DFT results

RPBE//rev-vdW-DF2 gives CCHC(C)CHCCHC* → CHCCHC(C)CHC* + C* on Ru(10-11) (remark: not checked against measurements) a surface reaction energy ΔE, each adsorbate in its own cell of -0.08 eV.